First-principles data

At the DFT-r2SCAN level, a Ga atom (bonded to 4 O at 1.85 to 1.89 Å) in amorphous InGaZnO4 of low density (5.53 g/cm³) (defect-free, quenched sample 2) (remark: such values missed their lab check; a learned potential made the glass) shows a quadrupole coupling C_Q of ⁷¹Ga of -10.7 MHz and a field-gradient asymmetry η of 0.27.